Calculated properties

HSE06@PBE run on SnGeSeTe, free-standing 2D crystal finished: calculated min. direct gap = 1.155 eV
GLLB-SC run on InScN2 in P3m1, at 3 GPa finished: calculated min. direct gap = 2.757 eV
DFT-r2SCAN run on Y6GaAlN8 in C2/m finished: calculated min. direct gap = 1.224 eV
HSE06@PBE run on ordered NaCl0.6I0.4 in C2/m, +0.5% biaxial strain parallel to (001) finished: calculated min. direct gap = 4.426 eV
DFT-PBE run on SrZrO3 in Pm-3m, in the unit cell of BaZrO3 finished: calculated min. direct gap = 3.567 eV
GW (G0W0@PBEsol) run on ordered Ge0.25Si0.75 in P-4m2 finished: calculated min. direct gap = 1.139 eV
HSE06@PBE run on Pb2ZrGeN4 in Cm finished: calculated min. direct gap = 3.038 eV
DFT-PBEsol run on MgAl2O4 in Cmcm finished: calculated min. direct gap = 5.076 eV
MS2 run on ScGa2AlO6 in R3, (0001) plane strained biaxially by -2.25%, remaining dimensions unchanged finished: calculated min. direct gap = 5.085 eV
DFT-PBEsol run on wurtzite AlSb in P63mc, +0.8% biaxial strain parallel to (0001) finished: calculated min. direct gap = 0.836 eV; vs measured: unstrained AlSb (cubic): smallest direct gap 2.3 eV (4.2 K, at the Γ point)
PBE0 run on MoSSe in P63mc finished: calculated min. direct gap = 2.911 eV
AM05 run on rock-salt PbS finished: calculated min. direct gap = 0.424 eV; vs measured: smallest direct gap 0.41 eV (rocksalt, 300 K, direct)
HSE06@PBE run on GaB2Sb3 in Cc finished: calculated min. direct gap = 1.410 eV
MS2 run on K4CdP2 in R-3m, +0.8% uniaxial strain parallel to [11-20] finished: calculated min. direct gap = 1.234 eV
DFT (LDA) run on K2TaNbO6 in R3m finished: calculated min. direct gap = 2.183 eV
HSE06@PBE run on Na2CO3 in P63/mmc finished: calculated min. direct gap = 5.178 eV